DFT results

compound	symmetry	case	theory	formation energy [eV]
tetragonal KCuTe2	P4/nmm	neutral Cu vacancy, under copper-rich conditions	r2SCAN+rVV10	0.67